Calculated properties

(11-20) InGaAlN3 surface (space group #156), 4.9 Å thin film / PBE+D3 / electron affinity (EA) 4.4 eV
zinc-blende GaSb (space group F-43m), (110) surface, 13.2 Å film / DFT (r2SCAN) / electron affinity (EA) 4.1 eV [measured: electron affinity = 4.06 eV (single crystal, (110) face, photoelectric threshold minus gap)]
HfZrO4 (space group I41/a), (110) surface, 7.2 Å film / DFT-PBE / electron affinity (EA) 2.3 eV
3R-WS2 (space group R3m), sheet, 2 layers / rVV10 (remark: doubtful) / electron affinity (EA) 4.0 eV
ScAlO3 (space group R3c), (11-20) surface, 7.7 Å film / DFT-PBE / electron affinity (EA) 2.9 eV
gallium(III) arsenide (GaAs), (110) slab, 8.0 Å thin film / DFT-PBEsol / electron affinity (EA) 4.1 eV [measured: electron affinity = 4.07 eV (single crystal, (110) face, photoelectric threshold minus gap)]
1T-hafnium disulphide, nanosheet, 2-layer stack / DFT (LDA) / electron affinity (EA) 5.5 eV
Na2ReIBr5, nanosheet / DFT-PBE / electron affinity (EA) 5.1 eV
LiAsSe2 (space group C2/m), (110) surface, 16.2 Å film / DFT-PBE / electron affinity (EA) 4.7 eV
GaAl4P4As (space group R3m), (11-20) surface, 7.8 Å film / hybrid DFT (HSE06) / electron affinity (EA) 4.0 eV
RbNaF2 (space group P4/mmm), (110) surface, 7.9 Å film / DFT (r2SCAN) / electron affinity (EA) 0.5 eV
(110) K2NaCl3 surface (space group #139), 6.2 Å thin film / DFT-PBE / electron affinity (EA) 1.5 eV